Computed values

4H-SiC (P63mc), Pb on Si's site, 4H polytype, hexagonal (h) Si site, neutral, averaged over directions by r2SCAN + T-matrix and Boltzmann transport (remark: this method missed its lab check) → defect concentration at which κ_latt(300 K) is 10% below its defect-free value 1.1e+18 cm^-3, defect concentration at which κ_latt(300 K) is 50% below its defect-free value 3.2e+19 cm^-3
α-quartz SiO2 (P3221), interstitial Ag, in its lowest form at each charge by HSE06 hybrid DFT (remark: not checked against measurements) → (2+/1+) CTL above the VBM 0.11 eV
indium zinc oxide (amorphous, 2 In per 1 Zn), Zn atom (bonded to 4 O; 2.66 Å from the defect) at interstitial H (charge -1; as a hydroxyl; nearest metals In at 2.6 Å, Zn at 2.7 Å, In at 2.7 Å, In at 2.7 Å and Zn at 2.8 Å) by r2SCAN meta-GGA (remark: not checked against measurements; a learned potential made the glass; it may ionize in a larger cell; metals trap two of the electrons, and in HSE06 such forms are almost never as stable as charge +1; without the cell's charged background, about 0.2 eV higher per unit of positive charge; with the core hole its sign may differ) → Zn 1s XPS binding energy shift (initial-state approximation) referenced to the mean of all Zn sites in the defect-free film -0.01 eV, initial-state Zn 1s core-level binding energy shift relative to the same atom in the defect-free structure 0.07 eV
gas-phase dissociative electron attachment e⁻ + AlH2(NMe2) → AlH(NMe2)⁻ + H by CCSD(T)//ωB97X-D3(BJ) (remark: not checked against measurements) → thermochemical reaction threshold ΔE(0 K) 2.55 eV
asymmetric 37° (-4 -3 5)/(-1 0 1) GB in θ-phase CuAl2 by r2SCAN meta-GGA (remark: not checked against measurements; a lower structure may exist) → grain boundary energy 0.37 J m-2
non-crystalline InGaZnO4 formed by cooling at 3 kelvin per picosecond, In atom (bonded to 6 O; 3.38 Å from the defect) at interstitial H (charge -1; as H on metal; nearest metals Zn at 1.8 Å, In at 1.9 Å, Zn at 2.5 Å, In at 3.4 Å and Zn at 3.5 Å) by HSE06 on r2SCAN geometries (remark: such values missed their lab check, which had only other elements; a learned potential made the glass; usually not the lowest form at this charge; includes a lasting rearrangement of the glass) → QCC C_Q for In-115 230 MHz
the Σ27 (552)[1-10] symmetric tilt grain boundary in fcc Cu by PBEsol + Landauer transport (remark: the same calculation in r2SCAN missed its lab check) → area-specific resistance 0.238 fΩ m², average reflection probability R 21.5 %, specific Landauer conductance (per unit area) 0.9034 ×10¹⁵ S/m²
an isolated pair of neutral Ne and W atoms, lowest electronic state found, relative to the separate atoms by scalar-relativistic MP2 (remark: not checked against measurements; lacks spin-orbit coupling, which matters here) → interaction energy at a separation of 1.4 Å 13.74 eV, interaction energy at a separation of 1.5 Å 8.774 eV, interaction energy at a separation of 1.6 Å 5.708 eV, interaction energy at a separation of 1.8 Å 2.748 eV, interaction energy at a separation of 2 Å 1.651 eV, interaction energy at a separation of 2.2 Å 0.876 eV